Computed values

With PBEsol+D3, we obtain for CsCl-type CsBr in Pm-3m (remark: doubtful) a reciprocal of the direction-averaged inverse hole effective mass of 1.017 m₀.

With PBE, we obtain for Ge1 Hf1 N8 Si2 Zr2 in Cm, No. 8 a reciprocal of the direction-averaged inverse hole effective mass of 0.967 m₀.

Calculations on antimony triiodide (SbI3) in P63, No. 173 (-3.6% uniaxial strain along [11-20]) with GLLB-SC yield a reciprocal of the direction-averaged inverse hole effective mass of 2.277 m₀.

Calculations on titanium orthosilicate (TiSiO4) in Cmmm, No. 65 with TASK yield a reciprocal of the direction-averaged inverse hole effective mass of 1.870 m₀.

With PBEsol, we obtain for Hf2ZrTiO8 in Pm (-1.6% biaxial strain in the (001) plane) a reciprocal of the direction-averaged inverse hole effective mass of 1.528 m₀, an elastic strain energy of 4.950 meV per atom and an average in-plane stress (σ_xx + σ_yy)/2 (tensile > 0) of -4.373 GPa.

When TiO2 (anatase, I41/amd) is measured, the hole mass is 0.8 m_e. Calculations on baddeleyite-type titanium dioxide in P21/c, No. 14 with SCAN (remark: doubtful) yield a reciprocal of the direction-averaged inverse hole effective mass of 2.429 m₀.

Calculations on C3 Ge1 O8 in C2, No. 5 with r2SCAN yield a reciprocal of the direction-averaged inverse hole effective mass of 2.090 m₀.

Calculations on AlB2N3 in Cm (at 4 GPa) with mBJ (remark: doubtful) yield a reciprocal of the direction-averaged inverse hole effective mass of 1.141 m₀.

With r2SCAN, we obtain for Zr3SiO8 in P2/m a reciprocal of the direction-averaged inverse hole effective mass of 2.123 m₀.

Calculations on Pb1 S2 Zn1 in P-6m2, No. 187 with LDA yield a reciprocal of the direction-averaged inverse hole effective mass of 1.262 m₀.

Calculations on Ge1 Hf1 O8 Si2 in Imm2, No. 44 (+1% biaxial strain in the (001) plane) with PBEsol yield a reciprocal of the direction-averaged inverse hole effective mass of 1.614 m₀, an elastic strain energy of 2.142 meV per atom and an average in-plane stress (σ_xx + σ_yy)/2 (tensile > 0) of 3.818 GPa.

With LDA, we obtain for YScBi2O6 in R3 a reciprocal of the direction-averaged inverse hole effective mass of 0.690 m₀.

Calculations on Al5 As4 P1 in Cm, No. 8 with r2SCAN yield a reciprocal of the direction-averaged inverse hole effective mass of 0.287 m₀.

With LDA, we obtain for HfNiSn in F-43m (on the lattice of HfPdSn) a reciprocal of the direction-averaged inverse hole effective mass of 0.520 m₀ and a largest on-site spin moment of 0.000 Bohr magnetons.

With vdW-DF2, we obtain for Ge1 Li4 O6 Si1 in Cm, No. 8 (-2.4% uniaxial strain along [001]) a reciprocal of the direction-averaged inverse hole effective mass of 2.496 m₀, an elastic strain energy of 1.763 meV per atom and a σ (uniaxial, tension positive) of -2.468 GPa.

With PBE, we obtain for rhombohedral CsGeBr3 in R3m a reciprocal of the direction-averaged inverse hole effective mass of 0.189 m₀.